Calculated properties

r2SCAN run on oxygen vacancy near the HfSiO4/Si(001) interface, 0.4 Å into the amorphous HfSiO4 from interface 1, the upper (001) face of Si against HfSiO4, total charge +2, reaction: H in the O vacancy + H on a nearby anion → the vacancy + H2 (remark: one path at one site in one model; not checked against measurements) finished: reverse reaction barrier = 0.68 eV
HSE06-D3(BJ)//r2SCAN+rVV10 run on pristine amorphous InGaZnO4, etch step *GaF + HF(g) → *GaF-F + H (on 1 O), where F is shared with In (HF splitting its H-F bond; once the site has reacted with 1 HF), at a site with one Ga that starts bonded to O at 1.87, O at 1.89, O at 1.90, O at 1.94 and F at 2.20 Å, 1.16 nm² cell (remark: not checked against measurements; a barrierless path may exist; a higher saddle may lie on the way; one patch of a glass that a learned potential made; the product is barely a minimum; the reference surface relaxed to a lower form; the saddle covers only a later part of the step; the saddle covers only part of the step) finished: reverse barrier height = -0.02 eV